Calculated properties

According to r2SCAN meta-GGA, CuCrTe2 [R3m] (remark: the magnetic order is undecided) has a net magnetic moment μ of 0.76 Bohr magnetons per atom.
According to r2SCAN meta-GGA, KLiS2O7 [P1] has a net magnetic moment μ of 0.00 Bohr magnetons per atom.
According to DFT (PBE), Pr3Cr4Si6C2 [Cmmm] (remark: 4f moments left out) has a net magnetic moment μ of 0.00 Bohr magnetons per atom.
At the r2SCAN meta-GGA level, ZrTa4C5 [R-3m] shows a net magnetic moment μ of 0.00 Bohr magnetons per atom.
According to r2SCAN+rVV10, Sr2GeTcO6 [Cmmm] has a net magnetic moment μ of 0.00 Bohr magnetons per atom.
According to r2SCAN+U, CsCuMnF6 [P-1] has a net magnetic moment μ of 0.33 Bohr magnetons per atom.
According to r2SCAN meta-GGA, V3Re2Os2Al [R-3m] has a net magnetic moment μ of 0.00 Bohr magnetons per atom.
According to r2SCAN+rVV10, Ti3N3IBr2 [Pmmn] has a net magnetic moment μ of 0.00 Bohr magnetons per atom.
At the r2SCAN+rVV10 level, Tl6PtI4 [Im-3m] shows a net magnetic moment μ of 0.00 Bohr magnetons per atom.
At the r2SCAN meta-GGA level, LaPt4Cd [P63mc] shows a net magnetic moment μ of 0.00 Bohr magnetons per atom.
According to r2SCAN0, RbCaF3 [I4/mcm] has a net magnetic moment μ of 0.00 Bohr magnetons per atom.
According to DFT (PBE), UBN [Cmcm] has a net magnetic moment μ of 0.00 Bohr magnetons per atom.
At the r2SCAN+U level, SrMn3O4 [P21/m] shows a net magnetic moment μ of 0.00 Bohr magnetons per atom.
At the r2SCAN+U level, Mg4Mn2TiO8 [I4/mmm] shows a net magnetic moment μ of 0.00 Bohr magnetons per atom.
According to DFT (PBE), ScZr2 [I4/mmm] has a net magnetic moment μ of 0.00 Bohr magnetons per atom.
According to HSE06 hybrid DFT, LaAgTiO4 [P4/nmm] has a net magnetic moment μ of 0.00 Bohr magnetons per atom.
At the r2SCAN meta-GGA level, CsH [I4/mcm] shows a net magnetic moment μ of 0.00 Bohr magnetons per atom.
At the r2SCAN+rVV10 level, MnGa2 [I4/mmm] (remark: the magnetic order is undecided) shows a net magnetic moment μ of 0.34 Bohr magnetons per atom.
At the r2SCAN+U+rVV10 level, KFeO2 [Pna21] shows a net magnetic moment μ of 0.00 Bohr magnetons per atom.
At the r2SCAN meta-GGA level, CsHgGaSn [Pnma] shows a net magnetic moment μ of 0.00 Bohr magnetons per atom.
At the r2SCAN+rVV10 level, Pt5S2Br6 [Immm] shows a net magnetic moment μ of 0.00 Bohr magnetons per atom.
According to r2SCAN0, LuAlF6 [Fm-3m] has a net magnetic moment μ of 0.00 Bohr magnetons per atom.
According to r2SCAN meta-GGA, CdAs2P2 [P21/c] has a net magnetic moment μ of 0.00 Bohr magnetons per atom.
According to r2SCAN+rVV10, PbGeMo2S6 [Pc] has a net magnetic moment μ of 0.00 Bohr magnetons per atom.